Calculated properties

Formula; Space group; Method; Remark; top zone-centre optical mode [1/cm]
CuAlSSe; I212121; PBEsol; without LO-TO splitting; 411
YPb; Cmcm; PBEsol; without LO-TO splitting; 155
WMoSn; I4/mmm; r2SCAN; without LO-TO splitting; 253
hexagonal LiCdSb; P63mc; PBEsol; without LO-TO splitting; 213